According to r²SCAN, Co1 Pd1 Si4 (R$\bar{3}$m) has a formation energy of -0.30 eV/atom. According to SCAN+rVV10, ordered Hf$_{0.8}$Zr$_{0.2}$Fe (P4/mmm) (remark: doubtful: it includes the strain energy of another functional's geometry) has a formation energy of -0.28 eV/atom. According to WC, Ge1 Hf1 V1 (P4/nmm) (remark: doubtful: it includes the strain energy of another functional's geometry) has a formation energy of -0.67 eV/atom. At the SevenNet-0 (machine-learned potential) level, O3 Sr1 (Aea2) (remark: doubtful: it relaxed to a cell whose proportions differ from the given one's by over 8%) shows a formation energy of -1.42 eV/atom. According to PET-OMAD-S (machine-learned potential), Ru2CuAl3 (Pmma) has a formation energy of -0.55 eV/atom. According to PBEsol, Ni1 Rh1 Ta3 V3 (R3) has a formation energy of -0.21 eV/atom. According to PET-OMAD-S (machine-learned potential), Ga2 Mg1 Sr1 Zn1 (I$\bar{4}$m2) has a formation energy of -0.35 eV/atom. According to optB88-vdW, YMn4Si2 (Cmmm) (remark: doubtful: it includes the strain energy of another functional's geometry) has a formation energy of -0.47 eV/atom.